Computed values

Within MS1, Cr at the Pd position in palladium ditelluride (PdTe2) (space group P-3m1) (1/9 substitution) (remark: doubtful: it includes the strain energy of another functional's geometry) is found to have a ΔE_sub of 0.5 eV.
A neutral Cu-on-Pd antisite (next to 6 Cu and 6 Pd) in Pd5Cu4 (space group I4/mmm) (calculated in a cell of 27 atoms) was studied in r²SCAN+D3(BJ)-ATM, where its electronic density of states near the Fermi level (within about 0.4 eV) equals 0.778 states/eV per atom.
Within LDA, a freestanding sheet of Ca2MnI6 is found to have an ionization potential (IP) of 6.1 eV.
Within MACE-MPA-0+D3(BJ) (machine-learned potential), magnesium orthogermanate (Mg2GeO4) (space group Fddd) is found to have an arithmetic mean of the Voigt and Reuss shear moduli of 58.35 GPa, a modulus of elasticity (Hill average) of 151.2 GPa, a Hill-averaged Poisson ratio of 0.296, a longitudinal sound velocity vl (polycrystalline) of 7.164 km/s, a transverse sound velocity vt of the polycrystalline aggregate of 3.856 km/s and an elastic Debye temperature θD of 572.9 K. Experimentally, Mg2GeO4 (olivine structure, Pnma) has a longitudinal speed of sound of 7.4 km/s (polycrystal, bulk density 4.028 g/cm3) and a transverse speed of sound of 4.22 km/s (polycrystal, bulk density 3.97 g/cm3). Experimentally, Mg2GeO4 (spinel, Fd-3m) has a shear modulus of 110 GPa (single crystal, 298 K).